Computed values

Crystal, Symmetry, Theory, Result, observed
tetragonal KN3, I4/mcm, r²SCAN, D_calc 2.064 g/cc; ⟨dNN⟩ 1.619 angstrom; cell parameter a 6.100 angstrom; lattice parameter c 7.015 angstrom; mean distance d_avg of the 8 nearest atoms from the K site 2.948 angstrom, "density 2.038 g/cm³, a = 6.106, c = 7.07 Å"
Cu5NiSn2, I4/mmm, vdW-DF-cx, average DOS within approximately ±0.4 eV of the Fermi level 0.383 states/eV per atom, -